ZnO, tin at the zinc position (SnZn), charge +1, spin 1/2, about C3v symmetry, nucleus: Zn with 4 O at 1.94 to 2.04 Å, 3.32 Å from the atom with the most spin, mean of 6 alike | DD-PBE0 on HSE06 geometries (remark: probably depends on the cell's size) | quadrupole coupling eQVzz/h of ⁶⁷Zn: 14.5 MHz | net spin on the atom (in its Voronoi cell): 0.011 electrons
monoclinic ZnGaInO4 (space group No. 10), nitrogen at the oxygen position (NO), Ga and Zn ordered in rows, charge +1, spin 1, on the O site with 2 Ga and 2 Zn at a mean 1.99 Å, about Cs symmetry, nucleus: Zn with 3 O at 1.95 to 1.97 Å and 1 N at 2.04 Å, 2.04 Å from the atom with the most spin, mean of 2 alike | DD-PBE0 on HSE06 geometries (remark: this charge is never the stable one) | quadrupole coupling eQVzz/h of ⁶⁷Zn: 22.4 MHz | net spin on the atom (in its Voronoi cell): 0.050 electrons